Simulation summary

## monoclinic Hf$_{2}$VSnS$_{8}$ in P2/m
PET-OMat-S (machine-learned potential) results
remark: doubtful: it includes the strain energy of another functional's geometry
formation energy per atom: -1.03 eV per atom

## monoclinic Sr$_{3}$Al$_{2}$Si$_{2}$ in C2/m, germanium-on-aluminum substitution (GeAl), sublattice concentration 1/10
r2SCAN+SOC results
remark: doubtful: it includes the strain energy of another functional's geometry
substitution energy: -0.34 eV

## tetragonal RhAuIn$_{4}$(101) surface in P4/mmm, 14.8 Å thick
r2SCAN+SOC results
remark: doubtful
near-Fermi-level density of states (DOS, window half-width ≈ 0.2 eV): 0.453 states/eV per atom

## Pb2ZnSnSe2Te2 in P-1
r2SCAN results
crystal density: 7.284 g/cm³
⟨d$_{NN}$⟩: 2.961 Å
lattice parameter along the a axis: 8.616 Å
lattice parameter b: 8.643 Å
c: 8.704 Å
average distance d$_{avg}$ from Sn to the 6 nearest atoms: 3.036 Å